Simulation summary

Compound, Symmetry, System, Functional, Remark, Result
ZrSi₂, -, "(001) thin film, ~9 Å thick, outermost Zr replaced by Hf", GGA-PBE, -, density of states within about 0.2 eV of the Fermi energy 0.377 states/eV per atom
Sn₃Si(110) surface, "I4̄2d, #122", 8.4 Å thick film, GGA-PBEsol, -, work function φ 4.26 eV
tetragonal WSi₂, "I4/mmm, #139", "vanadium atom occupying a tungsten lattice site, doped at 1 in 9, biaxially strained by -2.4% in the (001) plane", GGA-PBE, -, cell parameter a 3.152 Å; length of lattice vector c 7.925 Å; average nearest-neighbor distance at the 10-coordinate dopant site 2.569 Å; atomic volume change ΔΩ/Ω_0 -0.152 %
Hf₂Pd(110) surface, "I4/mmm, #139", 4.6 Å thick film, MACE-MPA-0 (machine-learned potential), -, surface energy per unit area 1.65 J/m^2
W2B, I4/mcm, "Mo substituting for W, 1 in 16", r²SCAN, -, cell parameter a 5.562 Å; length of lattice vector c 4.755 Å; average nearest-neighbor distance at the 15-coordinate dopant site 2.761 Å; atomic volume change ΔΩ/Ω_0 -0.052 %
TiSiC₂, "P3m1, #156", "nitrogen atom occupying a carbon lattice site (site 3 of 6), dopant: N, 16.7%", GGA-PBEsol, doubtful, net μ_spin per cell 0.205 μB; maximum local spin moment 0.102 μB
LaFeSi, P4/nmm, "neutral Si vacancy, 24-atom cell, from the pure elements", GGA-PBEsol, -, defect formation enthalpy ΔH_f 4.14 eV
rutile VO₂, -, -, vdW-DF-cx, -, net magnetization 0.33 μB/atom
BaHfAl₄, "F4̄3m, #216", "zirconium atom occupying a hafnium lattice site, site fraction 1/4", r²SCAN, -, density of states within about 0.4 eV of the Fermi energy 0.566 states/eV per atom
HgZnS₂, "P3m1, #156", "neutral vacancy on the mercury sublattice (site 3 of 3), 36-atom simulation cell, with respect to the elemental phases", GGA-PBEsol, doubtful: it includes the strain energy of another functional's geometry, defect formation enthalpy ΔH_f 2.68 eV
c-Si(001) surface, -, 15.0 Å layer with hydrogen surface passivation, GGA-PBE, -, IP 4.92 eV
InGaAl₄N₆, "Cm, #8", "neutral interstitial gallium, 24-atom host supercell", PBE0+D3(BJ)-ATM, -, calculated E_LUMO − E_HOMO 1.728 eV; net μ_spin per cell 1 μB; maximum local spin moment 0.150 μB
BaCoFeAs2, I-4m2, -, GGA-PBEsol, -, calculated band gap 0.00 eV
Hg₃Zn₂Se₂Te₃(112̄0) surface, "R3m, #160", 6.7 Å thick film, GGA-PBE, -, IP 5.25 eV
Rh₃Al, "P6₃/mmc, #194", "neutral aluminum on the rhodium site, 24-atom host supercell", r²SCAN, -, average displacement of first-nearest-neighbor atoms away from the defect site -0.010 Å; largest displacement magnitude among host-lattice atoms 0.137 Å
La₂FeCoSi₂, "P4̄m2, #115", "gallium atom occupying a silicon lattice site, site fraction 1/8", r²SCAN, -, ΔE_sub 1.00 eV